First-principles data

[r2SCAN meta-GGA] cobalt at the coherent Rh(111)//Ru(0001) interphase boundary, Rh-site substitution 3.3 Å from the interfacial plane, one impurity atom per 0.75 nm², supercell of 1:1 surface unit cells, 0° in-plane rotation, -0.6% and -0.6% strain applied to Ru (remark: not checked against measurements; an idealized interface, with no sites tried inside the Ru): segregation energy from a substitutional site in bulk Rh (negative if bound) = 0.03 eV
[r2SCAN meta-GGA] Zn-segregated Rh(111)/TiN(001) coincidence interface, on the highest-compression Rh site, 1 solute per 1.00 nm², 16:11 surface-cell ratio, 4.3° in-plane rotation, TiN under 2.4% and -0.8% strain (remark: not checked against measurements; an idealized interface, with no sites tried inside the TiN): segregation energy from a substitutional site in bulk Rh (negative if bound) = -0.16 eV
[r2SCAN meta-GGA] Si at the Rh/SiO2 coincidence phase boundary, (111) plane of Rh against the O-terminated (0001) plane of α-quartz SiO2, substituting for Rh 1.4 Å from the interface plane, towards the SiO2, one solute atom per 0.81 nm², matched at 13:4 surface cells, rotated by 13.9°, SiO2 strained by -1.5% and -1.5% (remark: not checked against measurements; an idealized interface, with no sites tried inside the SiO2; may depend strongly on the coverage): segregation energy from a substitutional site in bulk Rh (negative if bound) = -2.99 eV
[r2SCAN meta-GGA] sigma-5 (310)[001] symmetric tilt grain boundary in fcc Rh with Cr impurity, Rh substitutional site, 1.8 Å off the boundary plane, 1 solute/0.91 nm² (remark: this method missed its lab check): segregation energy from a substitutional site in bulk Rh (negative if bound) = 0.00 eV